{"formula": "Cs2Rb2KF5", "sg": "P42/m", "xc": "r2SCAN", "magnetic moment [μ_B/atom]": 0.00}